Calculations on the aqueous [Ge(C6H5O3)(OH)3(H2O)] complex (distorted octahedral, singlet, ligand bound by 1 carbonyl O and 1 phenolic O; ligand, in any protonation state: maltolate) with B3LYP-D4/C-PCM with no outer waters yield a r(Ge–O_phenolic) of 1.906 angstrom, a bond length from Ge to the ligand's carbonyl O of 2.013 angstrom, a shortest germanium–hydroxide bond length of 1.821 angstrom, a longest Ge–OH bond length of 1.826 angstrom and a r(Ge–O_water) of 2.443 angstrom.